Computed values

gas-phase reaction SnMe3(hmds) → SnMe3 + hmds, hmds: bis(trimethylsilyl)amido by ωB97M-V//PBE0-D3(BJ) (remark: not checked against measurements) => bond dissociation enthalpy at 298 K 351.1 kJ/mol, Gibbs energy of reaction at 298 K and 1 bar 285 kJ/mol, Gibbs energy of reaction at 500 K and 1 bar 241 kJ/mol, Gibbs energy of reaction at 700 K and 1 bar 197 kJ/mol
YPtIn (P-62m, hexagonal), r²SCAN geometry by LAK + Boltzmann transport with a constant mean free path (remark: the same calculation in r2SCAN missed its lab check; so anisotropic that a polycrystal's value can lie far from the mean) => ordinary weak-field Hall coefficient at 295 K (negative if electron-like) (field along a) 2.36 ×10⁻¹⁰ m³/C, ordinary weak-field Hall coefficient at 295 K (negative if electron-like) (field along c) 9.32 ×10⁻¹⁰ m³/C, ordinary weak-field Hall coefficient at 295 K (negative if electron-like) (averaged over directions) 4.68 ×10⁻¹⁰ m³/C
CoSi2(111) (bare, Si-Co-Si termination), surface Si atom (bonded to 3 Co and 3 Si, and to Cl of the adsorbate; level with the adsorbate-free surface's top heavy atom) beside intact adsorbed AlMe2Cl, areal coverage of 0.91 per square nanometer by RPBE ΔSCF on r2SCAN+rVV10 geometries (remark: its lab check passed, but had no case like this; at best metastable, as a reacted form is lower) => core-level Si 2p3/2 binding energy (from the Fermi level, calibrated to one measured line) 99.69 eV, core-level Si 2p3/2 binding-energy shift (relative to the substrate's own line) 0.20 eV
interstitial H near the interface of amorphous Al2O3 on amorphous InGa3Zn2O8, 4.1 Å into the amorphous Al2O3 from interface 2, bonded to 1 O at charge +1, bonded to 2 Al at charge -1, Fermi level at the VBM of amorphous InGa3Zn2O8, against H2 molecules by HISS (remark: one site in one model; its depth differs with its charge; not checked against measurements) => formation energy (charge -1) 4.96 eV
gas-phase reaction TiCp2Cl2 + H2O → TiCpCl2(OH) + CpH by ωB97M-V//PBE0-D3(BJ) (remark: not checked against measurements) => reaction enthalpy at 298 K -4.4 kJ/mol, Gibbs energy of reaction at 298 K and 1 bar -22 kJ/mol, Gibbs energy of reaction at 500 K and 1 bar -34 kJ/mol, Gibbs energy of reaction at 700 K and 1 bar -46 kJ/mol
H_fcc/Ru(0001) at θ_H = 1, surface Ru atom (bonded to 3 H and 9 Ru, and to Zr of the adsorbate; level with the adsorbate-free surface's top heavy atom) beside intact adsorbed Zr(NMe2)4, areal coverage of 0.99 per square nanometer by RPBE ΔSCF on r2SCAN+rVV10 geometries (remark: its lab check passed, but had no case like this; partly dissociated, with a bond stretched by over 18%; a bond of the surface opens) => core-level Ru 3d5/2 binding energy (from the Fermi level, calibrated to one measured line) 279.83 eV, core-level Ru 3d5/2 binding-energy shift (relative to the substrate's own line) -0.16 eV
Ta(NH3)Cl4* dissociation to Ta(NH3)Cl3* + Cl* over ε-TaN(10-11) with N termination by rev-vdW-DF2 (remark: this method puts whole depositions too far uphill) => reaction energy (each species adsorbed separately) -1.08 eV
ZnInGaO4 (R3m, rhombohedral), H_i by DFT-r2SCAN => distance from the H atom to its nearest neighbour, O (charge +1) 0.98 Å